Computed values

- rhombohedral ZnSn(BO₃)₂ (space group R3̄): DFT-r2SCAN n(Zn 3d) per atom summed over filled states 10, occupied Zn 3d band center relative to the valence band maximum -3.79 eV, n(Sn 5s) per atom summed over filled states 0.7, occupied Sn 5s band center relative to the valence band maximum -7.37 eV, n(Sn 5p) per atom summed over filled states 0.9, occupied Sn 5p band center relative to the valence band maximum -4.92 eV
- Sr2NiGa (space group R3m): r2SCAN+rVV10 n(Ni 3d) per atom summed over filled states 9.0, DOS-weighted average of E − EF over occupied Ni 3d states -1.65 eV, n(Ga 4s) per atom summed over filled states 1.6, DOS-weighted average of E − EF over occupied Ga 4s states -6.34 eV, n(Ga 4p) per atom summed over filled states 2.9, DOS-weighted average of E − EF over occupied Ga 4p states -2.06 eV
- monoclinic WMnB (space group C2/m): DFT-r2SCAN n(W 5d) per atom summed over filled states 5.0, DOS-weighted average of E − EF over occupied W 5d states -3.40 eV, n(Mn 3d) per atom summed over filled states 5.7, DOS-weighted average of E − EF over occupied Mn 3d states -2.79 eV, n(B 2p) per atom summed over filled states 2.7, DOS-weighted average of E − EF over occupied B 2p states -5.54 eV
- trigonal Tl₂SnTeO₆ (space group P3̄1c): r2SCAN+rVV10 n(Tl 6s) per atom summed over filled states 1.7, occupied Tl 6s band center relative to the valence band maximum -3.27 eV, n(Tl 6p) per atom summed over filled states 0.7, occupied Tl 6p band center relative to the valence band maximum -3.18 eV, n(Sn 5s) per atom summed over filled states 0.7, occupied Sn 5s band center relative to the valence band maximum -7.28 eV